DD-PBE0 on HSE06 geometries run on zircon-type hafnium(IV) silicate, V_Si-Ti_Hf associate, charge -3, spin 1/2, about Cs symmetry, nucleus: Ti with 6 O at 1.75 to 2.39 Å, part of the defect, 3.73 Å from the atom with the most spin (remark: not checked against measurements) finished: CQ(⁴⁷Ti) = -22.7 MHz
DFT-PBEsol run on amorphous SiO2 with a surface OH density of 4.1 nm⁻², band of the Si-O stretch of OH bonded to Hf and Si (one mode per cell) at the reacting site after the step O-H* + (O)2Hf(NEtMe)2* → (O)3Hf(NEtMe)* + HNEtMe (earlier: Hf(NEtMe)4 binds at O-H and loses NEtMe as HNEtMe, then the grafted group loses NEtMe as HNEtMe to another O-H), 1.5 nm² per periodic cell (remark: not checked against measurements; one small patch, and a learned potential made the glass; the product may have lower forms; rough, from few k-points) finished: infrared intensity per cell, sum of the two in-plane polarizations = 340 km/mol
hybrid DFT (HSE06) run on hafnium zirconate (space group P-1), Cd_Zr defect, alloy with ordered site occupancies (remark: the host's gap may be too narrow) finished: (0/+1) level relative to the valence band maximum = 1.09 eV, donor ionization energy (0/+1) = 4.36 eV, (−2/0) level relative to the valence band maximum = 1.26 eV, (−2/0) level's depth below the conduction band minimum = 4.19 eV
PBEsol on HSE06 geometries run on m-zirconium(IV) oxide, Ga_Zr-Cl_O associate, charge +1, spin 1/2, on the O site with 3 Zr at a mean 2.09 Å, about C1 symmetry, nucleus: Ga with 4 O at 1.89 to 2.07 Å and 1 Cl at 2.34 Å, part of the defect, 2.57 Å from the atom with the most spin (remark: this charge is never the stable one) finished: ⁶⁹Ga quadrupolar coupling constant CQ = -14.9 MHz, Voronoi spin population of the atom = 0.001 electrons
RPBE on rescaled r2SCAN geometries run on intermetallic OsAl (space group Pm-3m), self-supporting film (orientation (100), thickness 3.15 nm), 21-layer slab, Al-terminated on both sides (remark: this method missed its lab check on elements' work functions) finished: WF = 3.01 eV
harmonic transition-state theory on rev-vdW-DF2 run on surface reaction BF(ads) → B(ads) + F(ads) on Pt(111) (remark: this method missed its lab check on barriers) finished: log10 kf(200 °C) in s⁻¹ = -19.5, log10 kf(300 °C) in s⁻¹ = -13.9, log10 kf(400 °C) in s⁻¹ = -9.9, lg(k_rev/s⁻¹) at 300 °C, site-normalised, unit coverages = 9.5
transition-state theory on r2SCAN+rVV10 run on α-phase Al2O3(0001) surface after hydroxylation, with an areal density of bridging OH of 15.3 nm⁻², reaction (O)2Al(OiPr)* + H2O → (O)2Al(OH)* + iPrOH (co-reactant's ligand exchange; following O-H* + AlMe2(OiPr) → O-AlMe(OiPr)* + CH4 and then O-H* + O-AlMe(OiPr)* → (O)2Al(OiPr)* + CH4; the grafted Al is bonded to two O and one OH of the surface), in-plane supercell area 1.37 nm² (remark: this method missed its lab check on barriers; the products lie above the transition state) finished: base-10 logarithm of the rate constant (s⁻¹) at 300 °C, with the adsorbed state as the initial state = 6.3, base-10 logarithm of the rate constant (s⁻¹) at 400 °C, with the adsorbed state as the initial state = 7.2
DD-RSH-CAM run on Bi3SbTe6 (space group R-3m), C_i defect, alloy with ordered site occupancies (remark: a lower state may be missing; a charge may not be stable; a further charge may be stable; this method missed its lab check) finished: highest stable charge state = 4 e